Simulation summary

Compound & Space group & Method & Result \\
\hline
C18H20CuN4O6 & No. 2 & r2SCAN+rVV10 & F_vib including zero-point energy at 50 K 209 meV atom⁻¹; F_vib including zero-point energy at 100 K 208 meV atom⁻¹; F_vib including zero-point energy at 200 K 202 meV atom⁻¹; F_vib including zero-point energy at 298 K 194 meV atom⁻¹; F_vib including zero-point energy at 600 K 148 meV atom⁻¹; F_vib including zero-point energy at 1000 K 52 meV atom⁻¹ \\
Mg2TeSe & Cm & r2SCAN+rVV10 and r2SCAN & phonon frequency ω of the mode with the highest Raman intensity 289 1/cm; percentage share of the strongest Raman line in the spectrum's area 27; scattering efficiency of the strongest Raman line 42 ×10⁻⁹ per cm per sr; Raman scattering efficiency integrated over the whole spectrum 160 ×10⁻⁹ per cm per sr; Tr(ε∞)/3 4.67 \\